Simulation summary

- La8GeBi3Te4 (space group No. 166): r2SCAN+rVV10 ΔHf -1.58 eV atom⁻¹
- C8N2F4 (space group No. 19): r2SCAN+rVV10 ΔHf -0.33 eV atom⁻¹
- Sc3SBr7 (space group No. 156): r2SCAN+rVV10 ΔHf -1.97 eV atom⁻¹
- CuRh9V2 (space group No. 123): r2SCAN meta-GGA ΔHf -0.28 eV atom⁻¹